Calculated properties

Mg4B6O12S (I-43m)
functional: r²SCAN
average Bader volume per Mg atom: 5.2 Å³
average Bader volume per B atom: 1.2 Å³
average Bader volume per O atom: 13.5 Å³
average Bader volume per S atom: 37.0 Å³